Calculated properties

[LDA] RhIn2 (space group Fm-3m): bulk modulus B = 118 GPa